Compound, System, Functional, Remark, Result
"Si(100)-(2×1), with one Cl on each dimer atom", "etch step (*Ge)2SiCl2 + Cl2(g) → (*Ge)SiCl3 + *GeCl (Cl2 breaking the Si-Ge back bond; once the site has reacted with 1 Cl2; Ge in place of two of the site's Si neighbours), 1.18 nm² cell", transition-state theory on ωB97M-V//r2SCAN+rVV10, r2SCAN+rVV10 missed its lab check on barriers; a lower path may exist; includes the strain of a crowded layer, "log10 of the reaction rate per free site (s⁻¹) from the gas at 1 Torr and 25 °C -5.6; log10 of the reaction rate per free site (s⁻¹) from the gas at 1 Torr and 250 °C -2.2; log10 of the reaction rate per free site (s⁻¹) from the gas at 1 Torr and 600 °C -0.3; log10 of the surface reaction rate constant in s⁻¹ at 25 °C, from the adsorbed state 1.1; log10 of the surface reaction rate constant in s⁻¹ at 250 °C, from the adsorbed state 5.5"
"H-covered pseudomorphic Si0.75Ge0.25(001)-2×1 with the in-plane lattice of Si, film strain −1.0%", "reaction PH3(g) + H* → PH2* + H2(g) (exchange with a surface group; the two bonds swap partners) at a surface Si atom, slab model with a 2.36 nm² lateral cell", transition-state theory on r2SCAN+rVV10, not checked against measurements; one random arrangement of the alloy, log10 of the reaction rate per free site in s⁻¹ from the gas at 1 Torr and 400 °C -11.2; log10 of the reaction rate per free site in s⁻¹ from the gas at 1 Torr and 600 °C -7.9; log10 of the reaction rate per free site in s⁻¹ from the gas at 1 Torr and 800 °C -5.8; log10 of the reaction rate per free site in s⁻¹ from the gas at 1 Torr and 1000 °C -4.3